At the DD-r2SCAN level, Si-site Ag (AgSi) in alpha-quartz silicon dioxide (total spin moment of 1 μB in the -2 charge state and 0 μB in the -3 charge state, with a metastable structure in the -3 charge state) (remark: an unsure charge correction; one vibration describes it poorly; such values missed their lab check) shows a S_HR in charge state -2, from the geometry of charge state -3 of 81, an effective vibrational energy ħΩ of the charge -2 state along the -2/-3 configuration coordinate of 23 meV, a S_HR in charge state -3, from the geometry of charge state -2 of 41, an effective vibrational energy ħΩ of the charge -3 state along the -2/-3 configuration coordinate of 33 meV, a photoluminescence linewidth at 0 K for recombination of a conduction-band electron with the defect in charge state -2 of 0.52 eV and a PL FWHM (0 K, hole capture, initial charge -3) of 0.52 eV.